crystal & space group & case & functional & remark & cleavage energy [J/m²] \\
\hline
3R-niobium disulfide & - & two-dimensional (2D) nanosheet, 1 layer & rev-vdW-DF2 & - & 0.4 \\
BiSbSe₂Te & C2/m, no. 12 & two-dimensional (2D) nanosheet, 1 layer & PBE+D3(BJ) & - & 0.4 \\
MoSTe & P-3m1, no. 164 & two-dimensional (2D) nanosheet, 3 layers & PBE+D3(BJ) & - & 0.6 \\
3R-molybdenum disulfide & R3m, no. 160 & two-dimensional (2D) nanosheet, 3 layers & PBE+D3(BJ) & - & 0.6 \\
HfTiGe₂Te₈ & Cm, no. 8 & two-dimensional (2D) nanosheet, 1 layer & rVV10 & - & 0.5 \\
epsilon-gallium selenide & - & two-dimensional (2D) nanosheet, 4 layers & PBE+D3(BJ) & - & 0.3 \\
TiOBr & Pmmn & sheet, 2 layers & PBE+D3(BJ) & - & 0.4 \\
ordered GaTe₀.₅Se₀.₅ & P6₃mc, no. 186 & two-dimensional (2D) nanosheet, 1 layer & LDA & - & 0.2 \\
orthorhombic germanium monosulfide & Pnma, no. 62 & two-dimensional (2D) nanosheet, 1 layer & rev-vdW-DF2 & doubtful & 0.5 \\
CuAlI₄ & C2/m, no. 12 & two-dimensional (2D) nanosheet, 1 layer & PBE+D3(BJ) & - & 0.3 \\
TaSn2S3Se3 & Cm & sheet, 1 layer & PBE+D3(BJ) & - & 0.4 \\
CdCl₂ (cadmium chloride) & R-3m, no. 166 & two-dimensional (2D) nanosheet, 1 layer & PBE+D3(BJ) & - & 0.2 \\
CoCrS₂Br₂ & Pmm2, no. 25 & two-dimensional (2D) nanosheet, 2 layers & LDA & - & 0.2 \\
alpha-GeSe & Pnma & sheet, 3 layers & LDA & - & 0.5 \\
In₃GaTeSe₃ & Cm, no. 8 & two-dimensional (2D) nanosheet, 2 layers & SevenNet-0+D3(BJ) (machine-learned potential) & - & 0.3 \\
SnPtS₄ & P2/m, no. 10 & two-dimensional (2D) nanosheet, 3 layers & PET-OMat-S+D3(BJ) (machine-learned potential) & - & 0.5 \\
Ta₂Te & P4/nmm, no. 129 & two-dimensional (2D) nanosheet, 2 layers & rev-vdW-DF2 & - & 0.5 \\
WHfSe₄ & Cm, no. 8 & two-dimensional (2D) nanosheet, 2 layers & r2SCAN+D3(BJ) & - & 0.4 \\
BiSbSTe₂ & R3m, no. 160 & two-dimensional (2D) nanosheet, 3 layers & PET-OMat-S+D3(BJ) (machine-learned potential) & - & 0.4 \\
ordered W₀.₅Mo₀.₅Te₂ & Pmma, no. 51 & two-dimensional (2D) nanosheet, 2 layers & vdW-DF2 & - & 0.3 \\
tetradymite-type Bi₂Se₂Te & - & two-dimensional (2D) nanosheet, 2 layers & LDA & - & 0.3 \\
SnPtS₂Se₂ & C2/m, no. 12 & two-dimensional (2D) nanosheet, 1 layer & PBE+D3(BJ) & - & 0.4 \\
W₂CrMoO₁₂ & Cm, no. 8 & two-dimensional (2D) nanosheet, 2 layers & rVV10 & doubtful & 0.5 \\
ordered MoSe₀.₅Te₁.₅ & Pmn2₁, no. 31 & two-dimensional (2D) nanosheet, 2 layers & rev-vdW-DF2 & - & 0.4 \\